Computed values

C18H22N2O4 [P-1, No. 2] by DFT-LDA -> theoretical smallest direct gap 3.674 eV
ordered Sn0.4Ge0.6Se0.4Te0.6 [R-3m, No. 166] by vdW-DF2 (remark: doubtful: it includes the strain energy of another functional's geometry) -> formation energy -0.1 eV per atom
ZnNiPt3 [Cmcm, No. 63], spins ferromagnetic by r2SCAN meta-GGA -> net magnetic moment 0.3 μB per atom
Al2Se5 [C2/m, No. 12] by r2SCAN+rVV10 -> mean electron effective mass 0.29 electron masses
ScYLi2Te4 [P2/m, No. 10] by DFT-LDA -> volume 25 Å³ per atom
Ca2PdAu3In2 [P3m1] by DFT (PBEsol) -> density of states within about 0.2 eV of the Fermi level 0.474 states/eV per atom
VHf2S6 [R-3, No. 148], at 1 GPa by rev-vdW-DF2 (remark: doubtful) -> density of states within about 0.2 eV of the Fermi level 0.491 states/eV per atom
HgCu2SiSeTe3 [Cm, No. 8], Cm order with 67% unlike pairs by PET-MAD-S 1.6 (machine-learned potential) -> volume 27 Å³ per atom